r2SCAN+rVV10 run on (100) crystal face of the non-centrosymmetric orthorhombic Pca2_1 polymorph of ZrO2, polar axis c, with water at a chemical potential of -1.5 eV from a free molecule's energy at 0 K, lowest termination found (remark: not checked against measurements) finished: water coverage = 3.9 H2O per nm²
r2SCAN+rVV10 run on a-InGaZnO4 with 6.9 OH/nm², etch step *In + *OH + HCl(g) → *In-Cl + H2O(g) (HCl turning OH into H2O, with its Cl going to In), 1.16 nm² supercell (remark: not checked against measurements; no saddle was found; one patch of a glass that a learned potential made; the barrier from the intact adsorbed state is unknown; the surface is metastable, as it has a lower form) finished: barrier height measured from the initial state of the reaction path = 0.00 eV, overall activation barrier including product desorption (maximum energy increase from any state to a subsequent one) = 0.48 eV
r2SCAN+rVV10 run on vacuum-separated Hf0.5Zr0.5O2 (010) slab containing 6 cation layers and constructed from the monoclinic structure (space group P21/c), Hf/Zr alternating plane by plane, after adsorption of 1 NH3 per side per 27 Å² cell (remark: not checked against measurements; sensitive to the arrangement of H; the k-mesh can miss a band edge) finished: electron affinity χ referenced to the bulk CBM on the side with the higher vacuum level = 2.41 eV, EA (bulk band edge, lower-vacuum-level surface) = 2.36 eV
RPBE//r2SCAN+rVV10 run on hydroxylated α-cristobalite SiO2(101) with 4.9 single silanols per nm², reaction O-Sn(NMe2)3* + H → O-Sn(NMe2)2* + HNMe2 (ligand's removal by a hydrogen atom; following O-H* + Sn(NMe2)4 → O-Sn(NMe2)3* + HNMe2; the grafted Sn is bonded to one O of the surface), 1.63 nm² supercell (remark: not checked against measurements; a barrierless path may exist; a lower path may exist) finished: relative energy of the transition state (zero = separated reactants) = 0.09 eV, reverse barrier from the adsorbed products = 2.59 eV
r2SCAN+rVV10 run on NH3 on non-crystalline HfO2 with 6.7 F per nm², molecularly adsorbed at 0.84 per nm² (remark: not checked against measurements; one small patch, and a learned potential made the glass; the surface is metastable, as it has a lower form; a bond of the surface opens) finished: E_ads (negative for stable adsorption) = -1.63 eV
DFT-r2SCAN run on aluminum (Al) (Fm-3m), relaxed [111] tensile loading at a fixed hydrostatic pressure of −2 GPa, stress and strain measured from equilibrium at that pressure finished: volume strain ε_V in tension at ε = 1% = 0.4 %, volume strain ε_V in tension at ε = 2.5% = 1.2 %, volume strain ε_V in tension at ε = 5% = 2.5 %, volume strain ε_V in tension at ε = 7.5% = 4.0 %, volume strain ε_V in tension at ε = 10% = 5.7 %, volume strain ε_V in tension at ε = 12.5% = 7.5 %
DFT-HSE06 run on zinc-blende boron nitride, H interstitial, global-minimum configuration found for each charge state (remark: not checked against measurements) finished: (+/0) defect level above the top of the valence band = 3.96 eV, d(E_T − E_V)/dp, +1/0 level = 7 meV/GPa, ∂(E_CBM − ε(+1/0))/∂P = -3 meV/GPa
PBE0-D3(BJ)//ωB97X-D3(BJ) run on reaction GeH2F(g) + e⁻ → GeHF⁺(g) + H⁻(g) + e⁻ (remark: not checked against measurements) finished: thermochemical reaction threshold ΔE(0 K) = 10.93 eV
ωB97X-D3(BJ) run on gaseous Sb(SH)2⁻, singlet, anion of: bis(sulfanyl)antimony finished: charge on the Sb atom from Hirshfeld population analysis (HPA) = -0.34 e, charge per SH group (Hirshfeld) = -0.33 e
RPBE//rev-vdW-DF2 run on CH3CH2CH2CH2 adsorbed on Si-terminated C49-TiSi2(021) (axes a < c < b) (remark: the same calculation in rev-vdW-DF2 missed its lab check) finished: formation energy relative to CH4(g) and H2(g) = 2.83 eV
PBEsol on rescaled r2SCAN geometries run on copper dialuminide (CuAl2) (I4/mcm), Br interstitial, most stable site, Br next to 4 Al and 4 Cu, host Al displaced off the lattice sites, Br taken from Br2 gas (remark: not checked against measurements; the small cell strains the interstitial, raising its energy) finished: dissolution energy neglecting zero-point vibrations = 2.32 eV, solution energy with zero-point vibrational energy (ZPVE) evaluated at the r2SCAN level = 2.34 eV
DFT-r2SCAN run on cubic SrTiO3 (Pm-3m), In on Ti's site finished: Q_Bader(In), q = -1 = 2.00 e